First-principles data

| Compound | Space group | Case | Theory | Remark | Result |
|---|---|---|---|---|---|
| BaIrNiSi2 | I-4m2 | Mn substituting for Ir, 1 in 5 | DFT-HSE06 | doubtful: it includes the strain energy of another functional's geometry | ΔE_sub 3.0 eV |
| NbCr2Se6 | - | 2D sheet | DFT-PBEsol | - | N(E) within ~0.4 eV of E_F 0.539 states/eV per atom; near-E_F spin polarization 36.22 %; maximum local spin moment 2.322 Bohr magnetons |